First-principles data

| crystal | space group | case | method | remark | net magnetic moment [μB/atom] |
|---|---|---|---|---|---|
| cubic LiMn3Fe4O12 | #204 | - | r²SCAN | - | 1.50 |
| trigonal W3MoCrN5 | #156 | under uniaxial strain of +1% in the [0001] direction | PBEsol | doubtful | 0.06 |
| LaCrP3 | P63/mmc | - | PBE | - | 0.28 |
| rhombohedral AgCrSeTe | #160 | pressurized to 2 GPa | RPBE | - | 0.75 |